When ordered Sn<sub>0.75</sub>Ge<sub>0.25</sub>O<sub>2</sub> in Pmmm, #47 (under biaxial strain of +1% in the (010) plane) is calculated with GGA-PBEsol, the hole conductivity effective mass (directional harmonic mean) is 1.571 m_e, the energy difference ΔE with respect to the unstrained lattice is 3.193 meV per atom and the avg. in-plane stress (+ = tension) is 4.758 GPa. When tin nitride (Sn<sub>3</sub>N<sub>4</sub>) in Pnma, #62 is calculated with r²SCAN (remark: doubtful), the hole conductivity effective mass (directional harmonic mean) is 0.937 m_e. We ran r²SCAN on MgAgCl<sub>3</sub> in P-31m, #162 (remark: doubtful) and found that its hole conductivity effective mass (directional harmonic mean) is 1.843 m_e. When LiLaTi<sub>2</sub>O<sub>6</sub> in R3, #146 is calculated with r2SCAN+rVV10, the hole conductivity effective mass (directional harmonic mean) is 2.896 m_e. When H<sub>3</sub>PSe<sub>4</sub> in Cm, #8 is calculated with r2SCAN+D3(BJ), the hole conductivity effective mass (directional harmonic mean) is 1.256 m_e. When X2-YSO (under biaxial strain of +2% in the (001) plane) is calculated with GGA-PBEsol (remark: doubtful), the hole conductivity effective mass (directional harmonic mean) is 2.002 m_e. We ran optB88-vdW on Sn<sub>2</sub>PtS<sub>6</sub> in C2/m, #12 (at 6 GPa) and found that its hole conductivity effective mass (directional harmonic mean) is 0.499 m_e. We ran GGA-PBEsol on KNaCdSnS<sub>4</sub> in I-4, #82 (shear strain of +1.5% between the [100] and [001] directions) and found that its hole conductivity effective mass (directional harmonic mean) is 0.838 m_e, its energy difference ΔE with respect to the unstrained lattice is 0.229 meV per atom and its τ is 0.183 GPa. When C<sub>5</sub>Cl<sub>3</sub>MnO<sub>5</sub>Sn in P2<sub>1</sub>/c, #14 (under biaxial strain of -1% in the (001) plane) is calculated with HSE (remark: doubtful), the hole conductivity effective mass (directional harmonic mean) is 7.580 m_e. Experiment gives unstrained TiO2 (anatase, I41/amd) a hole mass of 0.8 m_e. When ramsdellite titanium dioxide (+3% uniaxial strain parallel to [010]) is calculated with r²SCAN, the hole conductivity effective mass (directional harmonic mean) is 1.618 m_e, the energy difference ΔE with respect to the unstrained lattice is 10.60 meV per atom and the σ<sub>uniaxial</sub> (tensile > 0) is 9.770 GPa. We ran HSE on TlNO2 in P3121 (-1.2% biaxial strain in the (0001) plane) (remark: doubtful) and found that its hole conductivity effective mass (directional harmonic mean) is 1.693 m_e. We ran r²SCAN on La<sub>6</sub>O<sub>6</sub>SeS<sub>2</sub> in P-31m, #162 and found that its hole conductivity effective mass (directional harmonic mean) is 1.313 m_e, its G<sub>VRH</sub> is 52.07 GPa, its VRH Young's modulus is 133.6 GPa, its elastic modulus C<sub>11</sub> is 164.9 GPa and its elastic modulus C<sub>12</sub> is 74.03 GPa.